Simulation summary

| Crystal | System | Method | Remark | Activation entropy at 298 K and 1 bar relative to the separated reactants on the singlet surface [J/(mol K)] | Zero-point vibrational energy contribution to the enthalpy of activation from separated reactants along the singlet path [kJ mol⁻¹] |
|---|---|---|---|---|---|
| gas-phase reaction Ru(cyclo[CHCHCHCHN])(EtCp) + Si(OH)(NH2)3 → Ru(OSi(NH2)3)(EtCp) + cyclo[CHCHCHCHNH] | second reactant: a molecular model of a silanol on nitride; surface modeled: silicon nitride | ωB97X-D3(BJ) | another of the model's groups binds in the highest saddle, which may lie too low | -197.9 | -5.7 |